{"compound": "Pt15TcSe16", "space_group": "Fmmm", "method": "HSE06", "theoretical band gap Eg [eV]": 0.56}
{"compound": "Nb2S", "space_group": "C2/m", "method": "r2SCAN", "density [g/cm3]": 6.83, "energy relative to the most stable decomposition products [meV atom⁻¹]": 16, "E_coh [eV per atom]": 6.05, "N(EF) [per eV per atom]": 0.55}
{"compound": "Zr2TcAl (311)", "space_group": "Fm-3m", "method": "r2SCAN", "work function Φ [eV]": 3.44}
{"compound": "Hg3Cd8TaSe12", "space_group": "P1", "method": "HSE06", "theoretical band gap Eg [eV]": 0.00}
{"compound": "NiGeO3", "space_group": "R-3", "method": "r2SCAN+U", "maximum local magnetic moment [μB]": 1.70, "μ0M [T]": 0.00, "energy of the lowest non-ferromagnetic order relative to the ferromagnetic state [meV per magnetic atom]": -3}
{"compound": "Ti2CoRh (110)", "space_group": "P4/mmm", "method": "r2SCAN", "work function Φ [eV]": 4.30}
{"compound": "Mn6Ga2C", "space_group": "Fm-3m", "method": "r2SCAN", "area-weighted mean surface energy from the Wulff construction [J/m^2]": 1.54, "dominant facet family's share of the equilibrium crystal shape (ECS) area [%]": 61, "particle flatness (Wulff model)": 1, "Wulff shape elongation": 1, "sphericity of the Wulff shape": 0.95, "E_form (5 nm NP) [eV per atom]": 0.000}
{"compound": "CdZn2O3", "space_group": "Cc", "method": "r2SCAN", "density [g/cm3]": 6.15, "energy relative to the most stable decomposition products [meV atom⁻¹]": 47, "E_coh [eV per atom]": 3.55}
{"compound": "Cu2MoBr6", "space_group": "R-3", "method": "r2SCAN+rVV10", "maximum local magnetic moment [μB]": 1.80, "μ0M [T]": 0.10, "energy of the lowest non-ferromagnetic order relative to the ferromagnetic state [meV per magnetic atom]": 14}
{"compound": "ZrRh2Cd", "space_group": "Fm-3m", "system": "neutral Rh vacancy, under rhodium-rich conditions", "method": "r2SCAN", "defect formation enthalpy ΔHf [eV]": 1.87}
{"compound": "G-phase Sc6Co16Si7", "method": "r2SCAN", "density [g/cm3]": 6.39, "energy relative to the most stable decomposition products [meV atom⁻¹]": -11, "E_coh [eV per atom]": 5.09, "N(EF) [per eV per atom]": 0.67}
{"compound": "Ti4InN", "space_group": "C2/m", "method": "r2SCAN", "density [g/cm3]": 5.74, "energy relative to the most stable decomposition products [meV atom⁻¹]": 71, "E_coh [eV per atom]": 5.11, "N(EF) [per eV per atom]": 0.71}
{"compound": "calcioaravaipaite (Ca2PbAlF9)", "method": "r2SCAN", "shear modulus μ [GPa]": 32, "modulus of elasticity [GPa]": 82}
{"compound": "Ca3Al2Ge2", "space_group": "Immm", "method": "r2SCAN", "formation enthalpy [eV per atom]": -0.61}
{"compound": "CaLa2In3", "space_group": "P-3m1", "method": "r2SCAN+rVV10", "density [g/cm3]": 6.16, "energy relative to the most stable decomposition products [meV atom⁻¹]": 14, "E_coh [eV per atom]": 3.73, "N(EF) [per eV per atom]": 0.56}
{"compound": "LuCo2", "space_group": "P63/mmc", "method": "r2SCAN", "formation enthalpy [eV per atom]": -0.20}